Computed values

r2SCAN gives Heusler MgPd<sub>2</sub>In a computed band-gap energy of 0.00 eV.
HSE06 with spin-orbit coupling predicts that HgAs2O6 in P-31m has a computed band-gap energy of 2.65 eV.
PBE predicts that monoclinic O6 Os1 Sr3 in P2<sub>1</sub>/c has a computed band-gap energy of 0.00 eV.
HSE06 gives Sr2CdI6 in P-31m a computed band-gap energy of 3.41 eV.